Calculated properties

junction between Sr0.5Pb0.5SnO3 and SrZrO3, coherently strained to (001)-oriented SrZrO3 | a dielectric-dependent hybrid + spin-orbit coupling | valence band offset (Sr0.5Pb0.5SnO3 relative to SrZrO3): 0.883 eV | computed bandgap of Sr0.5Pb0.5SnO3: 3.164 eV | computed bandgap of SrZrO3: 5.925 eV
GeI2 on PtSe2 | r2SCAN+rVV10 with HSE06 band edges | conduction band offset (GeI2 relative to PtSe2): 0.484 eV
cubic CdSe(110)/cubic InP(110) heterojunction | r2SCAN+rVV10 with HSE06 band edges | valence band offset (CdSe relative to InP): -0.44 eV
tetragonal TeO2(101)/fcc Au(100) interface | r2SCAN+rVV10 (remark: this method missed its lab check) | total (electronic + ionic) out-of-plane dielectric constant of the film: 22.4
YPd3 on AlGaN2(0001) | r2SCAN | interfacial energy γ: 1.44 J/m2
junction between In0.6875Al0.3125As0.375P0.625 and InP, coherently strained to (001)-oriented InP | HSE06 + spin-orbit coupling | conduction band offset (InP relative to In0.6875Al0.3125As0.375P0.625): -0.240 eV | valence band offset (In0.6875Al0.3125As0.375P0.625 relative to InP): 0.070 eV | computed bandgap of In0.6875Al0.3125As0.375P0.625: 1.554 eV | computed bandgap of InP: 1.384 eV
P-3m1 CaZn2As2(10-11) on P-62m SrP(10-10) | r2SCAN+rVV10 | ideal work of separation: 1.12 J/m2 | shortest distance across the interface: 2.83 angstrom | interfacial dipole: 0.91 eV
TiAl(101) bonded to Ti-terminated CaTiO3(010) (orthorhombic perovskite structure) | r2SCAN+rVV10 with HSE06 band edges | electron barrier height: 0.21 eV
orthorhombic Sb2S3(100)/orthorhombic RbO(011) interface | r2SCAN+rVV10 | ideal work of separation: 0.26 J/m2 | shortest distance across the interface: 3.34 angstrom | interfacial dipole: 2.19 eV
junction between In0.3125Ga0.6875Sb and In0.1875Al0.8125Sb, coherently strained to (001)-oriented In0.1875Al0.8125Sb | HSE06 + spin-orbit coupling | conduction band offset (In0.1875Al0.8125Sb relative to In0.3125Ga0.6875Sb): 0.806 eV | valence band offset (In0.3125Ga0.6875Sb relative to In0.1875Al0.8125Sb): 0.390 eV | computed bandgap of In0.3125Ga0.6875Sb: 0.286 eV | computed bandgap of In0.1875Al0.8125Sb: 1.482 eV
1L-h-BN on an Au(100) electrode | r2SCAN+rVV10 | unrelaxed work of adhesion: 0.451 J/m2 | interfacial separation d_int: 3.214 angstrom | work function Φ of the contact: 5.120 eV | vacuum level (VL) shift due to the added sheet: -0.778 eV
HfSn contact to BAs(001) | r2SCAN | interfacial energy γ: 0.78 J/m2